WC gives trigonal Hf3Zr2WSi6C12 (P31m, #157) (remark: doubtful: it includes the strain energy of another functional's geometry) a formation energy of -0.03 eV/atom.